When MgAl2GeN4 in I-42m is calculated with a fit to the RPA's screening (on r2SCAN's bands), the range-separation parameter of the model dielectric function is 1.39 Å⁻¹.
We ran a fit to the RPA's screening (on r2SCAN's bands) on P4O7Se in P-1 and found that its range-separation parameter of the model dielectric function is 1.30 Å⁻¹.
We ran a fit to the RPA's screening (on r2SCAN's bands) on chalcopyrite MgSnP2 and found that its range-separation parameter of the model dielectric function is 1.16 Å⁻¹.
When K2NaInSb2 in Cmce, no. 64 is calculated with a fit to the RPA's screening (on r2SCAN's bands), the range-separation parameter of the model dielectric function is 1.06 Å⁻¹.